Simulation summary

FeMoSi (F-43m) was studied in DFT (r2SCAN), where its imaginary part of the interband dielectric function at 0.5 eV equals 0.03, its imaginary part of the interband dielectric function at 0.75 eV equals 2.8, its imaginary part of the interband dielectric function at 1 eV equals 8.4, its imaginary part of the interband dielectric function at 1.25 eV equals 12, its imaginary part of the interband dielectric function at 1.5 eV equals 20 and its imaginary part of the interband dielectric function at 2 eV equals 45. Within DFT (r2SCAN), ordered Hf0.5Zr1.5Cu (P4/mmm) is found to have an imaginary part of the interband dielectric function at 0.5 eV of 85, an imaginary part of the interband dielectric function at 0.75 eV of 54, an imaginary part of the interband dielectric function at 1 eV of 42, an imaginary part of the interband dielectric function at 1.25 eV of 34, an imaginary part of the interband dielectric function at 1.5 eV of 28 and an imaginary part of the interband dielectric function at 2 eV of 19. Within DFT (r2SCAN), C2InTi3 MAX phase is found to have an imaginary part of the interband dielectric function at 0.5 eV of 47, an imaginary part of the interband dielectric function at 0.75 eV of 27, an imaginary part of the interband dielectric function at 1 eV of 22, an imaginary part of the interband dielectric function at 1.25 eV of 19, an imaginary part of the interband dielectric function at 1.5 eV of 18 and an imaginary part of the interband dielectric function at 2 eV of 22. CEu2N2O2 (P-3m1) was studied in DFT (r2SCAN), where its imaginary part of the interband dielectric function at 3 eV equals 0.38 and its imaginary part of the interband dielectric function at 5 eV equals 1.8. Bi4Ir (I41/a) was studied in r2SCAN+rVV10, where its imaginary part of the interband dielectric function at 3 eV equals 20 and its imaginary part of the interband dielectric function at 5 eV equals 7.5. Within DFT (r2SCAN), ordered CuSn0.5Si0.5As2 (I-4) is found to have an imaginary part of the interband dielectric function at 3 eV of 8.6 and an imaginary part of the interband dielectric function at 5 eV of 9.6. Within DFT (r2SCAN), Rh2Sb2Y (P4/nmm) is found to have an imaginary part of the interband dielectric function at 3 eV of 11 and an imaginary part of the interband dielectric function at 5 eV of 8.0. Within r2SCAN+rVV10, palladium diselenide (Cmce) is found to have an imaginary part of the interband dielectric function at 0.5 eV of 15, an imaginary part of the interband dielectric function at 0.75 eV of 28, an imaginary part of the interband dielectric function at 1 eV of 41, an imaginary part of the interband dielectric function at 1.25 eV of 31, an imaginary part of the interband dielectric function at 1.5 eV of 30 and an imaginary part of the interband dielectric function at 2 eV of 26. Mg3AuZn2 (P4/mmm) was studied in DFT (r2SCAN), where its imaginary part of the interband dielectric function at 0.5 eV equals 96, its imaginary part of the interband dielectric function at 0.75 eV equals 86, its imaginary part of the interband dielectric function at 1 eV equals 67, its imaginary part of the interband dielectric function at 1.25 eV equals 41, its imaginary part of the interband dielectric function at 1.5 eV equals 24 and its imaginary part of the interband dielectric function at 2 eV equals 11. Within r2SCAN+rVV10, CuRhSr2 (R3m) is found to have an imaginary part of the interband dielectric function at 0.5 eV of 61, an imaginary part of the interband dielectric function at 0.75 eV of 38, an imaginary part of the interband dielectric function at 1 eV of 19, an imaginary part of the interband dielectric function at 1.25 eV of 13, an imaginary part of the interband dielectric function at 1.5 eV of 13 and an imaginary part of the interband dielectric function at 2 eV of 13. Within DFT (r2SCAN), Pt4Si3Sr2Zn (P-4m2) is found to have an imaginary part of the interband dielectric function at 3 eV of 7.2 and an imaginary part of the interband dielectric function at 5 eV of 5.1. Within DFT (r2SCAN), AuCu4Ga3Y2 (P-4m2) is found to have an imaginary part of the interband dielectric function at 0.5 eV of 113, an imaginary part of the interband dielectric function at 0.75 eV of 50, an imaginary part of the interband dielectric function at 1 eV of 29, an imaginary part of the interband dielectric function at 1.25 eV of 19, an imaginary part of the interband dielectric function at 1.5 eV of 15 and an imaginary part of the interband dielectric function at 2 eV of 6.2. Within DFT (r2SCAN), MnTa8 (I4/mmm) is found to have an imaginary part of the interband dielectric function at 0.5 eV of 99, an imaginary part of the interband dielectric function at 0.75 eV of 47, an imaginary part of the interband dielectric function at 1 eV of 34, an imaginary part of the interband dielectric function at 1.25 eV of 24, an imaginary part of the interband dielectric function at 1.5 eV of 19 and an imaginary part of the interband dielectric function at 2 eV of 14. InLa2Ru (Cmcm) was studied in DFT (r2SCAN), where its imaginary part of the interband dielectric function at 3 eV equals 14 and its imaginary part of the interband dielectric function at 5 eV equals 7.0. Within DFT (r2SCAN), As4Ba3Pt4 (Immm) is found to have an imaginary part of the interband dielectric function at 0.5 eV of 36, an imaginary part of the interband dielectric function at 0.75 eV of 25, an imaginary part of the interband dielectric function at 1 eV of 23, an imaginary part of the interband dielectric function at 1.25 eV of 20, an imaginary part of the interband dielectric function at 1.5 eV of 17 and an imaginary part of the interband dielectric function at 2 eV of 11. NiPd2Ge4 (R-3m) was studied in DFT (r2SCAN), where its imaginary part of the interband dielectric function at 3 eV equals 14 and its imaginary part of the interband dielectric function at 5 eV equals 8.7.